At the transition-state theory on optB88-vdW//r2SCAN+rVV10 (no better than guessing on published processes) level, the initial uptake of MoCl5 after the inhibitor N,N-dimethylaniline (100 Pa; a full layer wherever it stays) on adsorbate-free W(110) against non-crystalline Si3N4 with 4.3 NH2 and 4.3 NH per square nanometre (precursor pressure at the surface 10 Pa) (remark: r2SCAN+rVV10 missed its lab check on sticking probabilities; first steps on ideal surfaces, not a film's selectivity; one patch of a glass that a learned potential made; the limits are for a further step that takes 1 s or no time; the slab has a lower form; this approach missed its lab check on selectivity; uptake on Si3N4 may be too high; uptake on W(110) may be too high) shows a lower limit of log10 of the uptake rate on W(110) over that on Si3N4 (550 °C) of -3.2 and a upper limit of log10 of the uptake rate on W(110) over that on Si3N4 (550 °C) of 0.4.